Y2InSc3O6 [C2/m] by r2SCAN+D3(BJ) -> calculated band gap 0.00 eV
HfGe3O8 [P2/m] by DFT-HSE06 -> calculated band gap 3.44 eV
CdBeZn2S4 [P3m1] by LC-ωPBE -> calculated band gap 8.05 eV
MgCN2 [R-3m], under uniaxial strain of -2.4% in the [11-20] direction by sX-LDA -> calculated band gap 4.54 eV